r2SCAN run on ZrPd2 [I4/mmm] finished: magnetic moment per atom = 0.00 μ_B/atom
r2SCAN run on BaAl2ZrO6 [P-1] finished: E_form = -3.44 eV atom⁻¹
HSE06+D3 run on SrAgCuSiTe4 [I-4] finished: E_form = -0.55 eV atom⁻¹
RPBE run on CaY7Si8Te24 [P312] (remark: on (0001)) finished: C_dl (RPBE) = 11.3 μF/cm², zero-charge potential calculated with the RPBE functional = 0.89 V
r2SCAN run on Ti2AgC [P6_3/mmc] finished: V/N = 14.1 Å^3/atom
HSE06 run on Ca3V12O29(BO3) [P1] finished: V/N = 13.5 Å^3/atom
r2SCAN+rVV10 run on AlTi2Se4 [Pm] finished: V/N = 21.5 Å^3/atom
r2SCAN run on Zr2Pd2N (01-11) surface [P-3m1] finished: specific surface energy = 1.25 J m-2
r2SCAN+rVV10 run on Ba2SiS3F2 (111) surface [Pnma] finished: specific surface energy = 0.58 J m-2
r2SCAN+rVV10 run on LiBi3O8 [Cmmm] finished: bulk modulus = 118 GPa
r2SCAN run on NaSr3Be3(BO3)3F4 (01-12) surface [R3m] (remark: may be polar) finished: specific surface energy = 0.97 J m-2
HSE06 run on TlInUS3 [Cmcm] finished: computed band gap = 0.32 eV
r2SCAN run on Ta5W17GeSb [P4mm] (remark: the magnetic order is undecided) finished: magnetic moment per atom = 0.01 μ_B/atom
HSE06 run on SrCu7Mn4GaGe3Se16 [P1] finished: V/N = 23.7 Å^3/atom
r2SCAN+rVV10 run on CaHfTeO6 [P312] finished: E_form = -2.60 eV atom⁻¹
HSE06 run on Rb4P2S6 [P21/c] finished: computed direct gap E_g^dir = 4.09 eV, computed SOC-corrected band gap = 4.05 eV
BEEF-vdW run on MgIr2Si [Fm-3m], point defect H_i finished: binding energy of a single interstitial H atom = -1.14 eV, relaxation volume of one H interstitial = 6.7 Å^3, ΔM_tot of the cell on adding one H atom = 0.00 μB
r2SCAN+rVV10 run on NaPb12MoS14 [R-3] finished: ρ_calc = 7.14 g/cm3, decomposition energy ΔE_d (compound minus competing phases) = 40 meV per atom, crystal binding energy relative to isolated atoms = 3.79 eV atom⁻¹
r2SCAN+rVV10 run on AgCuReCl6 [R3] finished: V/N = 22.2 Å^3/atom
r2SCAN run on Ta3W12MoN24 [P63/mcm] finished: E_form = -0.70 eV atom⁻¹
r2SCAN run on MnPt12Sn3 [P4/mmm] (remark: the magnetic order is undecided) finished: magnetic moment per atom = 0.33 μ_B/atom
r2SCAN run on Dy5Lu3Ru2Sn2 [F-43m] finished: bulk modulus = 69 GPa
r2SCAN run on Na2DyTcO6 (011) surface [P2_1/c] finished: specific surface energy = 0.87 J m-2
DD-r2SCANH with spin-orbit coupling run on Zn11SnTe8Se4 [P1] finished: smallest vertical gap relative to the band gap E_g, both from DD-r2SCANH = 0.53 eV